Calculated properties

Crystal	Space group	System	Functional	Remark	Result
orthorhombic zinc silicon nitride	-	In replacing Si, 1 in 8	DFT-LDA	-	net spin magnetic moment per cell 0.924 μB; largest local magnetic moment (spin contribution) 0.157 μB
In$_3$Ga$_5$P$_8$	Amm2, orthorhombic	neutral P monovacancy (site 2 of 5), 32-atom cell, from the pure elements	AM05	doubtful: it includes the strain energy of another functional's geometry	defect formation energy 2.5 eV
Ba$_2$MgPd$_4$Sb$_3$	P-4m2, tetragonal	-	N12	-	DOS near E$_F$ (about ±0.4 eV) 0.470 states/eV per atom
LaScNi$_2$Sn$_2$	P-3m1, trigonal	(10-10) facet, 15.3 Å film	HSE03	-	electron work function 4.6 eV
Bi$_3$AsSe$_2$	C2/c, monoclinic	neutral Bi monovacancy (site 2 of 2), 36-atom cell	DFT (PBEsol)	-	DOS near E$_F$ (about ±0.4 eV) 0.435 states/eV per atom
Cs2UBr6	Fm-3m	(111) surface, 12.7 Å film	HISS	-	largest local magnetic moment (spin contribution) 1.913 μB
NbMo$_2$RuN$_4$	P3m1, trigonal	neutral Ru monovacancy, 32-atom cell	AM05	-	DOS near E$_F$ (about ±0.4 eV) 0.409 states/eV per atom
half-Heusler MgCuSb	-	(110) facet, 8.7 Å film	PET-OMat-S (machine-learned potential)	-	surface energy 0.7 J/m²
WAl	-	(001) film, about 12 Å thick ({100} on the underlying cubic axes), with Si for the outermost Al	optB88-vdW	-	DOS near E$_F$ (about ±0.2 eV) 0.398 states/eV per atom
Pd$_6$ZnSi	I4/mmm, tetragonal	(100) facet, 10.1 Å film	r2SCAN+rVV10	doubtful	DOS near E$_F$ (about ±0.2 eV) 0.521 states/eV per atom
La$_2$Ir	P-3m1, trigonal	(10-10) facet, 3.6 Å film	r2SCAN meta-GGA	-	DOS near E$_F$ (about ±0.2 eV) 1.677 states/eV per atom
K$_2$CuVSe$_4$	Fddd, orthorhombic	(100) facet, 5.5 Å film	DFT (PBEsol)	-	largest local magnetic moment (spin contribution) 1.809 μB